First-principles data

alpha-Bi2O2(SeO3) [Aem2], hole transport by r2SCAN with spin–orbit coupling => Seebeck coefficient (1e+18 cm⁻³ doping, 300 K) 622 uV/K, Seebeck coefficient (1e+19 cm⁻³ doping, 300 K) 424 uV/K, Seebeck coefficient (1e+20 cm⁻³ doping, 300 K) 228 uV/K, Seebeck coefficient (1e+21 cm⁻³ doping, 300 K) 53 uV/K